First-principles data

Be2Zn3Se2Te3 (space group Cm), neutral Be vacancy (next to 1 Se and 3 Te), 30-atom cell by PBE -> computed max. energy gap near EF 0.837 eV, computed energy separation between the highest filled and lowest empty states 0.000 eV
Fe₄Pt₃Pd (space group Cmmm, no. 65) by PBE -> density of states within about 0.4 eV of the Fermi energy 0.764 states/eV per atom, spin polarization near EF -46.18 %, highest spin magnetic moment among all atomic sites 2.945 μB